{"compound": "Sb2SeS2", "system": "sheet", "method": "DFT-LDA", "electron band mass [m₀]": 0.18}